Simulation summary

formula; space group; case; functional; remark; result
orthorhombic InGaAs2; Cmmm; -; GFN1-xTB (tight binding); -; volume 26.6 Å³/atom
rhombohedral CaCr2HfO6; R3; neutral oxygen vacancy (VO) (4-fold site), 40 atoms/cell; r2SCAN meta-GGA; -; "mean outward shift of the defect site's first shell of neighbours -0.014 Å; largest shift of a host atom 0.129 Å"
tetragonal MoCo8; I4/mmm; -; DFT (PBEsol); -; magnetic moment 0.99 μB/atom
triclinic TaW5Mo3; P-1; -; HSE06 hybrid DFT; -; density of states within about 0.4 eV of the Fermi level 0.339 states/eV per atom
cubic La2Zr2O7; Fd-3m; ruthenium on the zirconium site (RuZr), substitution level 1/8; HSE06 hybrid DFT; -; "lattice constant a 10.74 Å; mean distance from the doped site to its 6 nearest neighbours 2.018 Å; change in volume per atom -1.120 %"
monoclinic Li4ZrTiO6; C2; -; DFT (PBEsol); -; bulk modulus 122 GPa
hexagonal TaMo2SnS8; P-6m2; -; SCAN+rVV10; -; density of states within about 0.4 eV of the Fermi level 0.210 states/eV per atom
monoclinic TiNb2Ga3; P2/m; -; HSE06 hybrid DFT; -; density of states within about 0.4 eV of the Fermi level 0.348 states/eV per atom
orthorhombic ScAsS3; Pnma; bismuth on the arsenic site (BiAs), substitution level 1/8; mBEEF; doubtful: it includes the strain energy of another functional's geometry; substitution energy -0.67 eV
orthorhombic MgSnZn2O4; Pmm2; neutral tin vacancy (VSn), 32 atoms/cell; HSE06+D3(BJ); -; "computed widest gap near the Fermi level 0.497 eV; computed gap between filled and empty levels 0.345 eV; largest spin moment on one atom 0.337 μB"
SrMnNiAs2; I-4m2; Fe substituting for Mn, 1 in 5; DFT (PBEsol); -; substitution energy 0.17 eV
K2SCl6; C2/m; -; mBEEF; doubtful; electron effective mass 0.61 m_e
chalcopyrite CdSnAs2; I-42d; Ru substituting for Cd, 1 in 8; DFT (PBEsol); doubtful; substitution energy 1.08 eV
Ir2Co; C2/m; (100) surface, 14.0 Å film; DFT (PBEsol); -; "density of states within about 0.2 eV of the Fermi level 1.313 states/eV per atom; spin polarisation near the Fermi level -7.55 %; largest spin moment on one atom 1.483 μB"
hexagonal TiCoSi; P-62m; bismuth on the cobalt site (BiCo), substitution level 1/9; HSE06 hybrid DFT; -; density of states within about 0.4 eV of the Fermi level 0.320 states/eV per atom
FeCoNi6B4; Amm2; -; r2SCAN meta-GGA; -; "density of states within about 0.4 eV of the Fermi level 0.675 states/eV per atom; spin polarisation near the Fermi level -29.49 %; largest spin moment on one atom 2.470 μB"